| Crystal | Space group | Case | Theory | Computed electronic band gap [eV] | experimental value |
|---|---|---|---|---|---|
| Ta3Mo2 | I4/mmm | - | HSEsol | 0.0 | - |
| AuSeCl | P-1 | - | DD-RSH-CAM | 1.4 | - |
| In4NAs2Bi | I-4 | - | DFT (PBEsol) | 0.0 | - |
| AlBNP | Pmm2 | - | hybrid DFT (HSE06) | 0.0 | - |
| TiAgCu4 | F-43m | +1.5% shear, axes [001] and [110] | TM | 0.0 | - |
| KTaO3 | Pm-3m | +1% uniaxial strain along [110] | WC | 2.1 | unstrained KTaO3 (perovskite, cubic, Pm-3m): band gap = 3.62 eV (286 K, second of two analyses, Faraday effect) |
| ordered Mg0.25Cd0.75Se0.25Te0.75 | R3m | +3.6% shear, axes [11-20] and [0001] | hybrid DFT (HSE06) | 1.6 | - |
| SrAl4S7 | C2/c | -2% uniaxial strain along [010] | DFT (LDA) | 2.6 | - |
| ordered Cd0.5Mg0.5S0.25Se0.75 | P3m1 | - | hybrid DFT (HSE06) | 2.2 | - |
| Ti3W5 | Cmmm | - | DFT (PBEsol) | 0.0 | - |
| FrAu2CuSe2 | C2/m | - | DFT (r2SCAN) | 1.5 | - |
| AuAg2Zn | I-4m2 | at the lattice parameters of AuCu2Zn | hybrid DFT (HSE06) | 0.0 | - |